| formula | case | theory | remark | oxygen-17 quadrupolar coupling C_Q [MHz] |
|---|---|---|---|---|
| InGaZnO4 (amorphous, quench rate = 270 K/ps) | O atom (bonded to 2 In and 1 Ga; 3.76 Å from the defect) at an O vacancy (charge +2; the missing O was bonded to 2 In, 1 Ga and 1 Zn; nearest metals In at 2.3 Å, Zn at 2.5 Å, In at 3.0 Å, Ga at 3.3 Å and Ga at 3.4 Å) | LAK on r2SCAN geometries | such values missed their lab check; a learned potential made the glass; includes a lasting rearrangement of the glass | 4.66 |